First-principles data

Task: estimate the r2SCAN+rVV10 result for the (100) surface of BiSc4Te3 (space group I4/mmm).
Answer: surface energy 0.58 J/m2

Task: estimate the r2SCAN+rVV10 result for the (01-15) surface plane of Sc5Se6S2 (space group R-3m, No. 166) (remark: perhaps lowered by a distortion).
Answer: surface energy 0.45 J/m2

Q: What does r2SCAN meta-GGA give for the (1 1 6) surface plane of Cu2Cd3Ge4S12 (space group I-4, No. 82) (remark: may be polar)?
A: The surface energy is 0.49 J/m2.

Q: What does r2SCAN meta-GGA give for the (1 2 1) surface plane of RuSO4 (space group Cmcm, No. 63)?
A: The surface energy is 0.50 J/m2.

Q: What does r2SCAN meta-GGA give for the (210) surface of Sr2FeMoO6 (space group Fm-3m)?
A: The surface energy is 1.23 J/m2.

Q: What does r2SCAN meta-GGA give for the (112) surface of VAsO4 (space group Cmcm)?
A: The surface energy is 0.42 J/m2.

Task: estimate the r2SCAN meta-GGA result for the (1 0 0) surface plane of PbBe3O4 (space group Ama2, No. 40).
Answer: surface energy 0.53 J/m2

Q: What does r2SCAN+rVV10 give for the (10-10) surface plane of Na2Se2 (space group P63/mmc, No. 194)?
A: The surface energy is 0.39 J/m2.